SevenNet-l3i5 (machine-learned potential) run on SnSi₇C₈ [R3m] finished: volume per atom = 11.2 Å^3/atom
PET-MAD-S 1.6 (machine-learned potential) run on PdAuSn8 [C222] finished: volume per atom = 24.9 Å^3/atom
PET-OMat-S (machine-learned potential) run on TaMoCo6 [P4/mmm], at 10 GPa finished: volume per atom = 11.3 Å^3/atom
PBE run on Al₂NP [P3m1], -0.75% biaxial strain in the (0001) plane finished: volume per atom = 15.1 Å^3/atom
PBE run on Zn₅S₂SeTe₂ [C222₁] finished: volume per atom = 24.4 Å^3/atom
PBE run on molybdenum tungsten oxide MoWO₆ [Amm2] finished: volume per atom = 14.4 Å^3/atom
PBEsol run on tin silicide SnSi₂ [Cm], +3.6% uniaxial strain along [100] finished: volume per atom = 24.7 Å^3/atom
PBE+D3(BJ) run on cadmium zinc chloride Cd₂ZnCl₆ [P3̄m1], +1.5% uniaxial strain along [11-20] finished: volume per atom = 23.9 Å^3/atom
PET-OMAD-S (machine-learned potential) run on Ga₃Al₃N₄As₂ [Amm2], at 10 GPa finished: volume per atom = 13.4 Å^3/atom
r2SCAN+D3(BJ)-ATM run on GaInPSb [R3m], -1.5% biaxial strain in the (0001) plane finished: volume per atom = 26.4 Å^3/atom
PBEsol run on hafnium molybdenum niobium oxide Hf₂MoNbO₈ [Amm2] finished: volume per atom = 10.4 Å^3/atom
optB88-vdW run on Ba3SrO4 [Pm-3m], +1.5% uniaxial strain along [001] finished: volume per atom = 20.7 Å^3/atom
LDA run on Co-Ag-Sn compound Co₃Ag₃Sn₂ [R3m] finished: volume per atom = 16.0 Å^3/atom
MACE-MPA-0 (machine-learned potential) run on InGaAl2O6 [R3], +0.5% biaxial strain in the (0001) plane finished: volume per atom = 10.0 Å^3/atom
PBE run on tungsten molybdenum carbide W₂MoC₃ [P6̄m2], -1% uniaxial strain along [11-20] finished: volume per atom = 10.4 Å^3/atom
r2SCAN run on SnGe₁₀Si [Pm] finished: volume per atom = 23.5 Å^3/atom